Calculated properties

single Au adatom on one-layer MoTe₂ | transition-state theory on rev-vdW-DF2 with r2SCAN+rVV10's prefactor (remark: the same calculation in r2SCAN+rVV10 missed its lab check on barriers; only a scale, as the barrier is under 3 kT) | Γ_hop per path in the easiest direction at 400 °C: 1.3e+11 s⁻¹
one Al atom adsorbed on the Cu(100) slab with an applied equibiaxial tensile strain of 1.5% | transition-state theory on RPBE with r2SCAN+rVV10's prefactor (remark: not checked against measurements) | Γ_hop per path in the easiest direction at 25 °C: 31000 s⁻¹ | Γ_hop per path in the easiest direction at 100 °C: 1.5e+06 s⁻¹ | Γ_hop per path in the easiest direction at 250 °C: 1.2e+08 s⁻¹ | Γ_hop per path in the easiest direction at 400 °C: 1.3e+09 s⁻¹
single Au adatom on one-layer WS₂ | transition-state theory on PBEsol (remark: the same calculation in r2SCAN+rVV10 missed its lab check on barriers; the prefactor is assumed, and may be tenfold off; only a scale, as the barrier is under 3 kT) | Γ_hop per path in the easiest direction at 25 °C: 4.6e+12 s⁻¹ | Γ_hop per path in the easiest direction at 100 °C: 6.1e+12 s⁻¹ | Γ_hop per path in the easiest direction at 250 °C: 9.1e+12 s⁻¹ | Γ_hop per path in the easiest direction at 400 °C: 1.2e+13 s⁻¹
a single Pt adatom on Mo(110) under 1.5% of biaxial compression | transition-state theory on RPBE with r2SCAN+rVV10's prefactor (remark: not checked against measurements) | Γ_hop per path in the easiest direction at 25 °C: 2900 s⁻¹ | Γ_hop per path in the easiest direction at 100 °C: 150000 s⁻¹ | Γ_hop per path in the easiest direction at 250 °C: 1.4e+07 s⁻¹ | Γ_hop per path in the easiest direction at 400 °C: 1.7e+08 s⁻¹
lone Pt adatom on 3% biaxially compressed W(110) | transition-state theory on r2SCAN+rVV10 (remark: not checked against measurements) | Γ_hop per path in the easiest direction at 25 °C: 1.9 s⁻¹ | Γ_hop per path in the easiest direction at 100 °C: 440 s⁻¹ | Γ_hop per path in the easiest direction at 250 °C: 210000 s⁻¹ | Γ_hop per path in the easiest direction at 400 °C: 6.5e+06 s⁻¹
Cl adatom on Mg(0001) | transition-state theory on r2SCAN+rVV10 (remark: this method missed its lab check on barriers) | Γ_hop per path in the easiest direction at 25 °C: 2.5e+09 s⁻¹ | Γ_hop per path in the easiest direction at 100 °C: 1e+10 s⁻¹ | Γ_hop per path in the easiest direction at 250 °C: 5e+10 s⁻¹ | Γ_hop per path in the easiest direction at 400 °C: 1.2e+11 s⁻¹
a single Mg adatom on bare GaN(10-10) | transition-state theory on r2SCAN+rVV10 (remark: this method missed its lab check on barriers; a lower site may have been missed; the adatom is metastable, as it's lower once it enters or rearranges the surface; the prefactor is assumed, and may be tenfold off) | Γ_hop per path in the easiest direction at 25 °C: 5.9e+07 s⁻¹ | Γ_hop per path in the easiest direction at 100 °C: 7.6e+08 s⁻¹ | Γ_hop per path in the easiest direction at 250 °C: 1.5e+10 s⁻¹ | Γ_hop per path in the easiest direction at 400 °C: 8.4e+10 s⁻¹
a single Au adatom on Al(111) under 3% of biaxial tension | transition-state theory on RPBE with r2SCAN+rVV10's prefactor (remark: not checked against measurements; only a scale, as the barrier is under 3 kT) | Γ_hop per path in the easiest direction at 250 °C: 1.3e+11 s⁻¹ | Γ_hop per path in the easiest direction at 400 °C: 2.3e+11 s⁻¹
a single Hf adatom on bare β-Mo2N(001) | transition-state theory on rev-vdW-DF2 (remark: the same calculation in r2SCAN+rVV10 missed its lab check on barriers) | Γ_hop per path in the easiest direction at 25 °C: 0.88 s⁻¹ | Γ_hop per path in the easiest direction at 100 °C: 240 s⁻¹ | Γ_hop per path in the easiest direction at 250 °C: 150000 s⁻¹ | Γ_hop per path in the easiest direction at 400 °C: 5.1e+06 s⁻¹
Y adatom on Rh(110) | transition-state theory on PBEsol (remark: the same calculation in r2SCAN+rVV10 missed its lab check on barriers; only a scale, as the barrier is under 3 kT) | Γ_hop per path in the easiest direction at 250 °C: 1.3e+11 s⁻¹ | Γ_hop per path in the easiest direction at 400 °C: 2.1e+11 s⁻¹
single Y atom adsorbed on graphene | transition-state theory on PBEsol (remark: the same calculation in r2SCAN+rVV10 missed its lab check on barriers; assumes that the spin changes freely along the path; the prefactor is assumed, and may be tenfold off) | Γ_hop per path in the easiest direction at 25 °C: 4.9e+06 s⁻¹ | Γ_hop per path in the easiest direction at 100 °C: 1e+08 s⁻¹ | Γ_hop per path in the easiest direction at 250 °C: 3.6e+09 s⁻¹ | Γ_hop per path in the easiest direction at 400 °C: 2.8e+10 s⁻¹
isolated Ga adatom on H-terminated Si(100)-(2×1) (one H per dimer atom) | transition-state theory on HSE06//r2SCAN+rVV10 with r2SCAN+rVV10's prefactor (remark: the same calculation in r2SCAN+rVV10 missed its lab check on barriers; only a scale, as the barrier is under 3 kT) | Γ_hop per path in the easiest direction at 250 °C: 1.6e+11 s⁻¹ | Γ_hop per path in the easiest direction at 400 °C: 2.7e+11 s⁻¹
Sb adatom on Pt(111) | transition-state theory on r2SCAN+rVV10 (remark: this method missed its lab check on barriers; the program warned about an electronic state) | Γ_hop per path in the easiest direction at 25 °C: 3.3e+07 s⁻¹ | Γ_hop per path in the easiest direction at 100 °C: 3.1e+08 s⁻¹ | Γ_hop per path in the easiest direction at 250 °C: 4.1e+09 s⁻¹ | Γ_hop per path in the easiest direction at 400 °C: 1.7e+10 s⁻¹
B adatom on Ru(101̄0) | transition-state theory on RPBE with PBEsol's prefactor (remark: the same calculation in r2SCAN+rVV10 missed its lab check on barriers; the slab's magnetism may be an artefact) | Γ_hop per path in the easiest direction at 25 °C: 0.93 s⁻¹ | Γ_hop per path in the easiest direction at 100 °C: 380 s⁻¹ | Γ_hop per path in the easiest direction at 250 °C: 350000 s⁻¹ | Γ_hop per path in the easiest direction at 400 °C: 1.6e+07 s⁻¹
a single Pt adatom on monolayer WSe2 under 3% of biaxial tension | transition-state theory on PBEsol with r2SCAN+rVV10's prefactor (remark: the same calculation in r2SCAN+rVV10 missed its lab check on barriers) | Γ_hop per path in the easiest direction at 25 °C: 0.094 s⁻¹ | Γ_hop per path in the easiest direction at 100 °C: 53 s⁻¹ | Γ_hop per path in the easiest direction at 250 °C: 71000 s⁻¹ | Γ_hop per path in the easiest direction at 400 °C: 3.9e+06 s⁻¹
one W atom adsorbed on the Ti(0001) slab with an applied equibiaxial tensile strain of 1.5% | transition-state theory on RPBE (remark: not checked against measurements; functionals disagree on its spin; the prefactor is assumed, and may be tenfold off) | Γ_hop per path in the easiest direction at 25 °C: 1.4e+10 s⁻¹ | Γ_hop per path in the easiest direction at 100 °C: 6.1e+10 s⁻¹ | Γ_hop per path in the easiest direction at 250 °C: 3.4e+11 s⁻¹
N adatom on Nb(100) | transition-state theory on r2SCAN+rVV10 (remark: this method missed its lab check on barriers; the program warned about an electronic state) | Γ_hop per path in the easiest direction at 25 °C: 2.4e-16 s⁻¹ | Γ_hop per path in the easiest direction at 100 °C: 1.4e-10 s⁻¹ | Γ_hop per path in the easiest direction at 250 °C: 0.00052 s⁻¹ | Γ_hop per path in the easiest direction at 400 °C: 2.3 s⁻¹
a single Mg adatom on bare NiSi(010), in the setting Pnma, whose b is the shortest axis | transition-state theory on r2SCAN+rVV10 (remark: this method missed its lab check on barriers; probably depends on the cell's size; the thin slab distorts; the surface is metastable, as it has a lower form) | Γ_hop per path in the easiest direction at 25 °C: 790 s⁻¹ | Γ_hop per path in the easiest direction at 100 °C: 72000 s⁻¹ | Γ_hop per path in the easiest direction at 250 °C: 1.2e+07 s⁻¹ | Γ_hop per path in the easiest direction at 400 °C: 2.1e+08 s⁻¹
one Ir atom adsorbed on the Au(111) slab with an applied equibiaxial tensile strain of 1.5% | transition-state theory on r2SCAN+rVV10 (remark: not checked against measurements; functionals disagree on its spin) | Γ_hop per path in the easiest direction at 25 °C: 2.4e+10 s⁻¹ | Γ_hop per path in the easiest direction at 100 °C: 6.1e+10 s⁻¹
single Na atom adsorbed on clean MgO(100) | transition-state theory on HSE06//r2SCAN+rVV10 with r2SCAN+rVV10's prefactor (remark: the same calculation in r2SCAN+rVV10 missed its lab check on barriers) | Γ_hop per path in the easiest direction at 25 °C: 4.8e+10 s⁻¹ | Γ_hop per path in the easiest direction at 100 °C: 1.2e+11 s⁻¹
S adatom on Os(0001) | transition-state theory on r2SCAN+rVV10 (remark: this method missed its lab check on barriers) | Γ_hop per path in the easiest direction at 25 °C: 210 s⁻¹ | Γ_hop per path in the easiest direction at 100 °C: 27000 s⁻¹ | Γ_hop per path in the easiest direction at 250 °C: 6.9e+06 s⁻¹ | Γ_hop per path in the easiest direction at 400 °C: 1.5e+08 s⁻¹
Rh adatom on Pd(100) | transition-state theory on PBEsol (remark: the same calculation in r2SCAN+rVV10 missed its lab check on barriers) | Γ_hop per path in the easiest direction at 25 °C: 7.4e-07 s⁻¹ | Γ_hop per path in the easiest direction at 100 °C: 0.0041 s⁻¹ | Γ_hop per path in the easiest direction at 250 °C: 77 s⁻¹ | Γ_hop per path in the easiest direction at 400 °C: 18000 s⁻¹
one Ta atom adsorbed on the Co(0001) slab with an applied equibiaxial tensile strain of 3% | transition-state theory on r2SCAN+rVV10 with RPBE's prefactor (remark: not checked against measurements) | Γ_hop per path in the easiest direction at 25 °C: 2e+07 s⁻¹ | Γ_hop per path in the easiest direction at 100 °C: 2.1e+08 s⁻¹ | Γ_hop per path in the easiest direction at 250 °C: 3e+09 s⁻¹ | Γ_hop per path in the easiest direction at 400 °C: 1.3e+10 s⁻¹
lone W adatom on 1.5% biaxially compressed Ir(111) | transition-state theory on PBEsol with r2SCAN+rVV10's prefactor (remark: not checked against measurements) | Γ_hop per path in the easiest direction at 25 °C: 37 s⁻¹ | Γ_hop per path in the easiest direction at 100 °C: 5700 s⁻¹ | Γ_hop per path in the easiest direction at 250 °C: 1.8e+06 s⁻¹ | Γ_hop per path in the easiest direction at 400 °C: 4.4e+07 s⁻¹
single Ag adatom on bare CoSi2(111), ending in a Si-Co-Si trilayer | transition-state theory on RPBE with r2SCAN+rVV10's prefactor (remark: the same calculation in r2SCAN+rVV10 missed its lab check on barriers) | Γ_hop per path in the easiest direction at 25 °C: 7.2e+06 s⁻¹ | Γ_hop per path in the easiest direction at 100 °C: 1e+08 s⁻¹ | Γ_hop per path in the easiest direction at 250 °C: 2.1e+09 s⁻¹ | Γ_hop per path in the easiest direction at 400 °C: 1.1e+10 s⁻¹
lone Ti adatom on 1.5% biaxially compressed Ta(110) | transition-state theory on r2SCAN+rVV10 (remark: not checked against measurements; functionals disagree on its spin; only a scale, as the barrier is under 3 kT) | Γ_hop per path in the easiest direction at 400 °C: 1.9e+11 s⁻¹
a single Ni adatom on Ni(111) under 3% of biaxial compression | transition-state theory on RPBE (remark: not checked against measurements; only a scale, as the barrier is under 3 kT) | Γ_hop per path in the easiest direction at 100 °C: 1.8e+11 s⁻¹ | Γ_hop per path in the easiest direction at 250 °C: 3.8e+11 s⁻¹ | Γ_hop per path in the easiest direction at 400 °C: 5.6e+11 s⁻¹
lone Ir adatom on 3% biaxially compressed Ag(111) | transition-state theory on PBEsol with r2SCAN+rVV10's prefactor (remark: not checked against measurements; functionals disagree on its spin; only a scale, as the barrier is under 3 kT) | Γ_hop per path in the easiest direction at 100 °C: 7.7e+10 s⁻¹ | Γ_hop per path in the easiest direction at 250 °C: 1.8e+11 s⁻¹ | Γ_hop per path in the easiest direction at 400 °C: 2.9e+11 s⁻¹
individual indium adatom on the surface of monolayer 1T-ZrS₂ | transition-state theory on PBEsol with r2SCAN+rVV10's prefactor (remark: the same calculation in r2SCAN+rVV10 missed its lab check on barriers) | Γ_hop per path in the easiest direction at 25 °C: 4.3e+09 s⁻¹ | Γ_hop per path in the easiest direction at 100 °C: 1.3e+10 s⁻¹ | Γ_hop per path in the easiest direction at 250 °C: 4.8e+10 s⁻¹
single Cl atom adsorbed on clean InAs(110) | transition-state theory on HSE06//r2SCAN+rVV10 with r2SCAN+rVV10's prefactor (remark: the same calculation in r2SCAN+rVV10 missed its lab check on barriers; the program warned about an electronic state) | Γ_hop per path in the easiest direction at 25 °C: 340000 s⁻¹ | Γ_hop per path in the easiest direction at 100 °C: 7.3e+06 s⁻¹ | Γ_hop per path in the easiest direction at 250 °C: 2.4e+08 s⁻¹ | Γ_hop per path in the easiest direction at 400 °C: 1.7e+09 s⁻¹
single Re atom adsorbed on clean RuAl(110) | transition-state theory on RPBE with rev-vdW-DF2's prefactor (remark: the same calculation in r2SCAN+rVV10 missed its lab check on barriers) | Γ_hop per path in the easiest direction at 25 °C: 7.3e-11 s⁻¹ | Γ_hop per path in the easiest direction at 100 °C: 2.4e-06 s⁻¹ | Γ_hop per path in the easiest direction at 250 °C: 0.35 s⁻¹ | Γ_hop per path in the easiest direction at 400 °C: 250 s⁻¹
isolated Mg adatom on H-terminated Ge(100)-(2×1) (one H per dimer atom) | transition-state theory on PBEsol with r2SCAN+rVV10's prefactor (remark: the same calculation in r2SCAN+rVV10 missed its lab check on barriers) | Γ_hop per path in the easiest direction at 25 °C: 1.1e+07 s⁻¹ | Γ_hop per path in the easiest direction at 100 °C: 1.5e+08 s⁻¹ | Γ_hop per path in the easiest direction at 250 °C: 2.8e+09 s⁻¹ | Γ_hop per path in the easiest direction at 400 °C: 1.4e+10 s⁻¹